First-principles data

Calculations on a (010) slab of TiW intermetallic (space group Cmmm) (film thickness 6.8 Å) with DFT (PBEsol) yield a surface energy of 2.71 J/m2.
With PET-MAD-S 1.6 (machine-learned potential), we obtain for Na substituting for Sr in SrB6 (space group Pm-3m) (1 in 8) a ΔE_sub of 2.65 eV.
Calculations on a (10-10) slab of Na2ThF6 (sodium thorium fluoride) (space group P-62m) (film thickness 10.4 Å) with DFT (PBEsol) yield an electron affinity (EA) of 1.38 eV.
Calculations on Sc2Ge2Se3S2 (space group P-3m1) with PET-OMat-S (machine-learned potential) (remark: doubtful: it includes the strain energy of another functional's geometry) yield an enthalpy of formation of -1.01 eV per atom.
With DFT (PBE), we obtain for ordered CdSe0.1S0.1Te0.8 (space group Cm) an electron effective mass m* of 0.05 m_e.
Calculations on ordered Cs0.5Rb0.5GeCl3 (space group Pm) with r2SCAN meta-GGA (remark: doubtful) yield a directional harmonic mean hole mass ⟨1/mh*⟩⁻¹ of 2.441 m_e.
With DFT (PBEsol), we obtain for Ruddlesden-Popper rubidium tetrachlorocadmate a directional harmonic mean hole mass ⟨1/mh*⟩⁻¹ of 0.689 m_e.
With DFT-LDA, we obtain for a sheet of 2H-WS2 (space group P63/mmc) (3 layers) a cleavage energy of 0.20 J/m2.
Calculations on a (010) slab of MoPt2-type Pt2V (film thickness 5.7 Å) with DFT (PBEsol) yield an electron work function of 4.76 eV.
With DFT (PBEsol), we obtain for YSc7In4N12 (yttrium scandium indium nitride) (space group I4mm) (remark: doubtful) a directional harmonic mean hole mass ⟨1/mh*⟩⁻¹ of 0.376 m_e.
Calculations on TaMo2SnS8 (tantalum molybdenum tin sulfide) (space group P-6m2) with DFT (PBE) (remark: doubtful: it includes the strain energy of another functional's geometry) yield an enthalpy of formation of -0.66 eV per atom.
Calculations on CsKAg2O2 (space group Immm) with MACE-MPA-0 (machine-learned potential) yield a G_VRH of 9.44 GPa, a Hill-averaged Young's modulus of 25.05 GPa, a largest normal-mode wavenumber at the simulation cell's Brillouin-zone center of 474.9 cm-1 and a CsAgO–KAgO mixing energy (I4/mmm endmembers as reference) of 16.72 meV atom⁻¹.
Calculations on germanium disulfide-II with DFT (PBE) yield a calculated band gap of 2.41 eV. Measurements on GeS2 (amorphous) find an optical gap of 3.07 eV.
With DFT (PBE), we obtain for B2 cobalt aluminide a unit-cell edge length a of 2.851 angstrom, a ρ_calc of 6.156 g/cm3, a nearest-neighbor distance averaged over all atoms of 2.469 angstrom and a minimum nearest-neighbour distance of 2.469 angstrom. Experiment gives it a = 2.88 Å (β, B2, CsCl type, phase in Co-Al-W alloys) and a density of 6.1 g/cm³.
With r2SCAN meta-GGA, we obtain for a hafnium dopant on a niobium site (site 1 of 2) in TiNb2TaC4 (titanium niobium tantalum carbide) (space group P2/m) (Hf doping level: 25%) a unit-cell edge length a of 5.467 angstrom, a b-axis length of 3.156 angstrom, a cell parameter along the c axis of 5.463 angstrom, an average nearest-neighbor distance at the 6-coordinate dopant site of 2.258 angstrom and a ΔV_atom/V_atom of 1.291 %.
Calculations on a (100) slab of HfNi2Si2 (hafnium nickel silicide) (space group I4/mmm) (film thickness 7.4 Å) with DFT (PBEsol) yield an electron work function of 4.74 eV.
Calculations on the neutral strontium vacancy in SrCu4As2 (strontium copper arsenide) (space group R-3m) (28-atom cell, chemical potentials of the pure elements) with r2SCAN meta-GGA yield an E_f of 2.93 eV.
Calculations on WNbS3Te (space group P3m1) (at a (0001) biaxial strain of +0.8%, indices referred to the ordered structure's axes) with DFT-LDA (remark: doubtful) yield a D(E) averaged from about 0.4 eV below to about 0.4 eV above EF of 0.417 states/eV per atom.
With r2SCAN0, we obtain for a (11-20) slab of ScAlO3 (scandium aluminate) (space group R3c) (film thickness 5.1 Å) an electron affinity (EA) of 1.50 eV.
With HSEsol, we obtain for a sheet of ordered CrOBr0.75Cl0.25 (remark: doubtful) a VBM depth below vacuum of 6.97 eV.
Calculations on a (11-20) slab of ordered In0.5Ga0.25Al0.25Sb (space group R3m) (film thickness 11.4 Å) with DFT (PBE) yield a VBM depth below vacuum of 4.60 eV.
Calculations on a neutral O vacancy (site 5 of 8) in Sn4Si3GeO16 (space group Imm2) (24-atom cell, from the pure elements) with WC (remark: doubtful: it includes the strain energy of another functional's geometry) yield an E_f of 3.83 eV.
With SevenNet-0 (machine-learned potential), we obtain for neutral antisite nitrogen on the carbon sublattice in Ti4CN3 (space group P4/mmm) (32-atom cell, chemical potentials of the pure elements) an E_f of -1.72 eV.
Calculations on the neutral niobium vacancy in TiNbRu2 intermetallic (space group Fm-3m) (32-atom cell, chemical potentials of the pure elements) with DFT (PBEsol) yield an E_f of 1.21 eV.
With HSEsol, we obtain for the (110) surface of NaI (space group Fm-3m) (9.0 Å film) a calculated band gap of 4.25 eV. In the lab, bulk NaI (Fm-3m) shows a band gap of 5.9 eV (300 K, Tl-activated scintillator).
Calculations on a palladium dopant on a platinum site in Pt2Ru3 intermetallic (space group I4/mmm) (25% Pd doping, -0.8% biaxial strain in the (001) plane) with DFT (PBEsol) yield a D(E) averaged from about 0.4 eV below to about 0.4 eV above EF of 1.103 states/eV per atom.
Calculations on a (001) slab of ordered Hf0.5Ti0.5Si2 (space group P2/c) (film thickness 12.1 Å) with PET-OMat-S (machine-learned potential) yield a surface energy of 1.62 J/m2.
Calculations on a (100) slab of FeCoNi intermetallic (space group I4mm) (film thickness 3.7 Å) with DFT-LDA yield a D(E) averaged from about 0.2 eV below to about 0.2 eV above EF of 1.361 states/eV per atom, a spin polarization near the Fermi level of -76.22 % and a maximum site-projected spin moment of 2.947 μ_B.
Calculations on a (0001) slab of corundum-type indium oxide (space group R-3c) (film thickness 12.1 Å) with DFT-LDA yield a VBM depth below vacuum of 6.83 eV. In the lab, In2O3 (Ia-3) shows an ionisation energy of 8.15 eV.
Calculations on a (100) slab of monoclinic GaInO3 (film thickness 6.4 Å) with PBE+D3(BJ) (remark: doubtful: it includes the strain energy of another functional's geometry) yield a surface energy of 0.71 J/m2.
With SevenNet-0 (machine-learned potential), we obtain for a barium dopant on a cesium site in vacancy-ordered double perovskite cesium hexachlorostannate (1 out of 8) a ΔE_sub of -2.01 eV.
With HSE06 hybrid DFT, we obtain for a (11-20) slab of CsRbSnF6 (cesium rubidium tin fluoride) (space group P3m1) (film thickness 12.4 Å) a calculated direct band gap of 7.355 eV.